First-principles data

crystal; space group; measured; theory; formation energy from the elements [eV atom⁻¹]
RbCaCrO4; P21/m; -; r2SCAN+U; -2.39
HgNiCoF6; P-31c; -; r2SCAN+U; -2.07
AsSe (arsenic monoselenide); Pmma, #51; As4Se4 (monoclinic, P21/c): formation enthalpy -154 kJ/mol (298.15 K); r2SCAN+rVV10; -0.01
Nb1 Ni6 W1; Pmm2, #25; -; r²SCAN; -0.18
Cu1 F8 Na6; I4/mmm, #139; -; r²SCAN; -2.73
Ca1 Ga3 Zn2; Immm, #71; -; r²SCAN; -0.24
Cl4 Cs1 Ni1 Rb1; P2₁/m, #11; -; r2SCAN+U+rVV10; -1.72
Cs2 F5 O1 Rb1 Zr1; I4mm, #107; -; r²SCAN; -3.36
In1 Mg1 Y2; P4/mmm, #123; -; r²SCAN; -0.41
Ga3 Ta3 V2; P6₃/mcm, #193; -; r²SCAN; -0.33
Te1 Zr7; Fm-3m, #225; -; r²SCAN; -0.18
Ag1 Br6 K2 Mn1; P2₁/c, #14; -; r2SCAN+U+rVV10; -1.28